Calculated properties

Formula  Symmetry  Case  Theory  Mean distance to the nearest neighbour [Å]  Distance between the film's outermost nuclei [Å]  Shortest distance between two atoms [Å]
trigonal CoNiCu<sub>2</sub>  P3m1, #156  (11-20) surface plane, slab thickness = 7.4 Å  PBEsol  2.384  6.147  2.298